* amorphous oxide with a metal composition of In:Ga:Zn = 1:2:1, In atom (bonded to 6 O; 3.28 Å from the defect) at an O vacancy holding one H (charge -1; as H on metal; the missing O was bonded to 1 In, 2 Ga and 1 Zn; nearest metals Ga at 1.8 Å, In at 2.0 Å, In at 2.2 Å, Zn at 2.5 Å and In at 3.2 Å): LAK on r2SCAN geometries (remark: such values missed their lab check, which had only other elements; a learned potential made the glass; the structure isn't a minimum in HSE06; metals trap two of the electrons, and in HSE06 such forms are almost never as stable as charge +1) quadrupole coupling C_Q of ¹¹⁵In -274 MHz
* amorphous In-Zn oxide (In:Zn = 1:1), In atom (bonded to 5 O at 2.04 to 2.26 Å), defect-free, quenched sample 4: r2SCAN with semicore states (remark: such values missed their lab check, which had only other elements; a learned potential made the glass) quadrupole coupling C_Q of ¹¹⁵In 113 MHz
* amorphous oxide with a metal composition of In:Ga:Zn = 4:2:3, In atom (bonded to 5 O; 3.76 Å from the defect) at an O vacancy (charge +2; the missing O was bonded to 1 Ga and 2 Zn; nearest metals Zn at 2.0 Å, Ga at 2.1 Å, Zn at 2.3 Å, In at 3.5 Å and Ga at 3.6 Å): LAK on r2SCAN geometries (remark: such values missed their lab check, which had only other elements; a learned potential made the glass) quadrupole coupling C_Q of ¹¹⁵In 261 MHz
* amorphous oxide with a metal composition of In:Ga:Zn = 4:1:1, In atom (bonded to 5 O; to 4 O without the defect; 2.89 Å from the defect) at interstitial H (charge -1; as H on metal; nearest metals In at 1.9 Å, In at 2.1 Å, In at 2.9 Å, In at 3.0 Å and Zn at 3.4 Å): HSE06 on r2SCAN geometries (remark: such values missed their lab check, which had only other elements; a learned potential made the glass; usually not the lowest form at this charge) quadrupole coupling C_Q of ¹¹⁵In -118 MHz